Computed values

compound & symmetry & system & method & remark & result \\
\hline
SnGeSb2Se5 & R3m & - & DFT-LDA & - & energy of formation -0.29 eV per atom \\
AgAu4Ba2MgZn4 & C2/m & - & vdW-DF3-opt1 & doubtful: it includes the strain energy of another functional's geometry & energy of formation -0.47 eV per atom \\
Se2Te2VW & P3m1 & - & r²SCAN+rVV10 & - & lowest optical phonon at the zone centre (negative if imaginary) 21.97 cm⁻¹ \\
I6SnSr2 & C2/m & +3% isotropic strain within the (001) plane & r²SCAN50 & - & calculated smallest direct gap 5.273 eV \\
Al3MnMo2 & Cmmm & - & DFT (PBEsol) & not the ground state & net moment 0.00 μB per atom \\
Se4Sr5Te & Immm & - & AM05 & - & energy of formation -1.95 eV per atom \\
AsBaN4P & Cc & - & DFT (PBEsol) & - & volume 14.2 Å³ per atom \\
Ga2InSb3 & C222 & - & DFT (PBEsol) & without LO-TO splitting & top optical phonon 209 cm⁻¹ \\
D022 Al3Ta & - & +2% isotropic strain within the (001) plane & HSE06 hybrid DFT & - & lowest optical phonon at the zone centre (negative if imaginary) 160.9 cm⁻¹ \\
Al3Ta2 & C2/m & lattice fixed to that of V2Al3 & DFT (PBEsol) & - & electron-phonon coupling constant λ 0.409; electrons' mean free path at 300 K 6.988 nm \\
CdK2Se4Si & I-42m & - & DFT (PBEsol) & - & bulk modulus 24 GPa \\
CdHg2MgS4 & I-42m & - & r2SCAN meta-GGA & without LO-TO splitting & top optical phonon 334 cm⁻¹ \\